Formula, Space group, System, Theory, Remark, Result
ordered CuCl0.75Br0.25, P3m1, "selenium-for-chlorine substitution (SeCl) (site 3 of 3), sublattice concentration 1/12", PBEsol, -, substitution energy E_sub 0.65 eV
Al7 Ni1, I4/mmm, -, WC, -, electronic density of states near the Fermi level (within about 0.4 eV) 0.346 states/eV per atom
rutile MnF2, -, "neutral vacancy on the manganese sublattice (VMn), in the manganese-rich limit, using a cell of 24 atoms", revPBE, doubtful: it includes the strain energy of another functional's geometry, E_form 2.09 eV
Pb1 S1 Se1 Zn1, P63mc, -, r2SCAN, -, unit-cell edge length a 3.934 Å; cell parameter along the c axis 15.36 Å; theoretical density 6.190 g cm⁻³; mean nearest-neighbor separation 2.522 Å; shortest nearest-neighbor distance 2.363 Å
ordered AlP0.5As0.5, Cm, "(010) face, slab thickness = 6.0 Å", GLLB-SC, -, calculated smallest direct gap 1.227 eV
Al1 Ga3 In2 Sb6, C222, -, r2SCAN, -, electronic density of states near the Fermi level (within about 0.4 eV) 0.359 states/eV per atom
N5 Ta4, I4/m, "neutral vacancy on the nitrogen sublattice (VN) (5-fold site), periodic cell with 36 atoms", LDA, -, electronic density of states near the Fermi level (within about 0.4 eV) 0.240 states/eV per atom
Ag1 Cu1 Ga2 Se4, I-4, "palladium-for-copper substitution (PdCu), sublattice concentration 1/4", PBEsol, -, calculated HOMO-LUMO energy gap ΔEHL 0.000 eV